Computed values

compound; space group; system; method; remark; result
YNi3Ga2; P6/mmm; after r2SCAN structural relaxation; r²SCAN; -; "product ρλ of resistivity and mean free path (constant mean free path, along a) 40.5 ×10⁻¹⁶ Ω m²; product ρλ of resistivity and mean free path (constant mean free path, along c) 6.63 ×10⁻¹⁶ Ω m²; product ρλ of resistivity and mean free path (constant mean free path, from the conductivity's mean over directions) 15.0 ×10⁻¹⁶ Ω m²"
wurtzite ZnO with In on 4.17% of the cation sites and compensating vacancies on 2.08% of the cation sites; -; stress-free, one quasi-random Zn45In2O48 cell, single domain; HSE06; not checked against measurements; "piezoelectric constant e33 1.53 C/m²; piezoelectric constant e31 -0.50 C/m²; piezoelectric constant e15 -0.42 C/m²; piezoelectric constant e31,f of a clamped film -1.32 C/m²"
gas-phase dissociative electron attachment e⁻ + HfBr(NMe2) → HfBr⁻ + NMe2; -; -; PBE0-D3(BJ)//ωB97X-D3(BJ); "not checked against measurements; the spin-orbit correction may lower a closed shell slightly too much"; thermochemical threshold energy at 0 K 3.38 eV
interstitial H in amorphous In-Ga-Zn oxide (In:Ga:Zn = 1:1:2); -; 162-atom sample no. 7; HISS; "a learned potential made the glass; the activation energy is too high, to judge by measurements; corrected for the glass's own relaxation"; long-range migration barrier from the deepest site (charge +1) 1.30 eV
β-Si3N4(0001) with 6.0 NH2 and 6.0 NH per nm²; -; reaction N-H* + SiMe3(NEt2) → N-SiMe3* + HNEt2 (first ligand exchange), 1.50 nm² cell; r2SCAN+rVV10; "not checked against measurements; the by-product is still bonded"; reaction energy (from the separated reactants to the adsorbed products, before desorption) 1.04 eV
hydroxylated monoclinic HfO2(001), with 7.6 bridging OH per nm²; -; "N atom (in C8H25HfN4; bonded to 2 C and Hf; one of 2 alike) of reacted Hf(NMe2)4 (turned into C8H25HfN4 (with H from the slab, on Hf and O)), coverage 0.95 per nm²"; HSE06 ΔSCF on r2SCAN+rVV10 geometries; "not checked against measurements; other products may be lower"; core-level N 1s binding-energy shift (relative to N bonded to 2 C and Hf in gaseous Hf(NMe2)4) -0.16 eV
Pca2₁ HfO2 with 6.25% Cd on cation sites, compensated by vacancies on 3.12% of O sites; -; zero pressure, one Hf30Cd2O62 SQS; r²SCAN; not checked against measurements; "Hill bulk modulus 208 GPa; Hill shear modulus 102 GPa"
RhBr2⁺ formation from gas-phase RhOBr2 (e⁻ + RhOBr2 → RhBr2⁺ + O + 2e⁻); -; -; PBE0-D3(BJ)//ωB97X-D3(BJ); "not checked against measurements; a ground state's spin is unsure"; thermochemical threshold energy at 0 K 13.01 eV